Simulation summary

SiO2 on Si(001), Si dangling bond (backed by three Si, a centre of the Pb family) near the interface, 1.0 Å into the Si from interface 1 by TASK (remark: one site in one model; the same calculation in HSE06 failed its lab check) -> (0/-1) charge transition level above the Si VBM 0.58 eV